First-principles data

RhPdGe2 (P21/m) | r2SCAN | reflectance (450 nm): 49 % | reflectance (550 nm): 51 % | reflectance (633 nm): 50 % | reflectance (650 nm): 50 %
orthorhombic Sc6CuAg5 (Immm) | r2SCAN | reflectance (450 nm): 37 % | reflectance (550 nm): 32 % | reflectance (633 nm): 44 % | reflectance (650 nm): 47 %
FePd2Pt2 (I4/mmm) | r2SCAN | reflectance (450 nm): 65 % | reflectance (550 nm): 71 % | reflectance (633 nm): 73 % | reflectance (650 nm): 74 %
monoclinic Y2Pd3Au2 (C2/m) | r2SCAN | reflectance (450 nm): 41 % | reflectance (550 nm): 45 % | reflectance (633 nm): 48 % | reflectance (650 nm): 49 %
rhombohedral CaAg3Sn3 (R-3) | r2SCAN | reflectance (450 nm): 65 % | reflectance (550 nm): 63 % | reflectance (633 nm): 66 % | reflectance (650 nm): 66 %
rhombohedral InGeTe (R-3m) | r2SCAN+rVV10 | reflectance (450 nm): 44 % | reflectance (550 nm): 38 % | reflectance (633 nm): 36 % | reflectance (650 nm): 36 %
ScNiAl4 (Pmma) | r2SCAN | reflectance (450 nm): 60 % | reflectance (550 nm): 62 % | reflectance (633 nm): 63 % | reflectance (650 nm): 63 %
BaSr2Zn9 (R-3m) | r2SCAN | reflectance (450 nm): 60 % | reflectance (550 nm): 65 % | reflectance (633 nm): 78 % | reflectance (650 nm): 79 %
orthorhombic La5TeS4 (Immm) | r2SCAN+rVV10 | reflectance (450 nm): 19 % | reflectance (550 nm): 18 % | reflectance (633 nm): 51 % | reflectance (650 nm): 57 %
CrPd2Ag (P4/mmm) | r2SCAN | reflectance (450 nm): 51 % | reflectance (550 nm): 53 % | reflectance (633 nm): 61 % | reflectance (650 nm): 62 %
orthorhombic TiMoGe4 (Cmmm) | r2SCAN | reflectance (450 nm): 53 % | reflectance (550 nm): 54 % | reflectance (633 nm): 55 % | reflectance (650 nm): 55 %
hexagonal Ca2AgAuP2 (P-6m2) | r2SCAN | reflectance (450 nm): 46 % | reflectance (550 nm): 49 % | reflectance (633 nm): 41 % | reflectance (650 nm): 40 %
orthorhombic TiAuB (Cmcm) | r2SCAN | reflectance (450 nm): 47 % | reflectance (550 nm): 50 % | reflectance (633 nm): 51 % | reflectance (650 nm): 51 %
tetragonal ZnGa4 (P4/mmm) | r2SCAN | reflectance (450 nm): 82 % | reflectance (550 nm): 84 % | reflectance (633 nm): 84 % | reflectance (650 nm): 84 %
Ba3Pt2Zn4 (C2/m) | r2SCAN | reflectance (450 nm): 43 % | reflectance (550 nm): 52 % | reflectance (633 nm): 56 % | reflectance (650 nm): 57 %
tetragonal Pd6GaSn (P4/mmm) | r2SCAN | reflectance (450 nm): 62 % | reflectance (550 nm): 67 % | reflectance (633 nm): 66 % | reflectance (650 nm): 65 %
NiRhAs (Pnma) | r2SCAN | reflectance (450 nm): 51 % | reflectance (550 nm): 50 % | reflectance (633 nm): 52 % | reflectance (650 nm): 53 %
orthorhombic Sc3MgC4 (Immm) | r2SCAN | reflectance (450 nm): 34 % | reflectance (550 nm): 42 % | reflectance (633 nm): 42 % | reflectance (650 nm): 44 %
tetragonal SrPt2Zn2 (I4/mmm) | r2SCAN | reflectance (450 nm): 58 % | reflectance (550 nm): 62 % | reflectance (633 nm): 61 % | reflectance (650 nm): 61 %
orthorhombic Ta3Nb2W (Imma) | r2SCAN | reflectance (450 nm): 49 % | reflectance (550 nm): 46 % | reflectance (633 nm): 51 % | reflectance (650 nm): 53 %
Y6Ge2SiTe3 (C2/m) | r2SCAN+rVV10 | reflectance (450 nm): 34 % | reflectance (550 nm): 35 % | reflectance (633 nm): 39 % | reflectance (650 nm): 39 %
cubic PdAgAuIn (F-43m) | r2SCAN | reflectance (450 nm): 31 % | reflectance (550 nm): 55 % | reflectance (633 nm): 89 % | reflectance (650 nm): 91 %
tetragonal YZrAu4 (P4/mmm) | r2SCAN | reflectance (450 nm): 49 % | reflectance (550 nm): 49 % | reflectance (633 nm): 52 % | reflectance (650 nm): 51 %
orthorhombic Sr3ZnIn (Cmcm) | r2SCAN | reflectance (450 nm): 58 % | reflectance (550 nm): 56 % | reflectance (633 nm): 64 % | reflectance (650 nm): 65 %
tetragonal TaW8 (I4/mmm) | r2SCAN | reflectance (450 nm): 51 % | reflectance (550 nm): 54 % | reflectance (633 nm): 57 % | reflectance (650 nm): 57 %
trigonal BaSrAu2Ga2 (P-3m1) | r2SCAN | reflectance (450 nm): 57 % | reflectance (550 nm): 59 % | reflectance (633 nm): 60 % | reflectance (650 nm): 62 %
tetragonal Sr2CoPdN (P4/mmm) | r2SCAN | reflectance (450 nm): 47 % | reflectance (550 nm): 45 % | reflectance (633 nm): 48 % | reflectance (650 nm): 48 %
tetragonal Pd15AuIn4 (P4/mmm) | r2SCAN | reflectance (450 nm): 56 % | reflectance (550 nm): 64 % | reflectance (633 nm): 60 % | reflectance (650 nm): 61 %
rhombohedral Ta2CSe2 (R-3m) | r2SCAN+rVV10 | reflectance (450 nm): 31 % | reflectance (550 nm): 31 % | reflectance (633 nm): 43 % | reflectance (650 nm): 43 %
tetragonal LaCuAsO (P4/nmm) | r2SCAN | reflectance (450 nm): 28 % | reflectance (550 nm): 28 % | reflectance (633 nm): 22 % | reflectance (650 nm): 21 %
Y3Ru2Tl (P4/mmm) | r2SCAN | reflectance (450 nm): 46 % | reflectance (550 nm): 44 % | reflectance (633 nm): 52 % | reflectance (650 nm): 54 %
tetragonal CaMg4Au5 (P4/mmm) | r2SCAN | reflectance (450 nm): 82 % | reflectance (550 nm): 79 % | reflectance (633 nm): 78 % | reflectance (650 nm): 78 %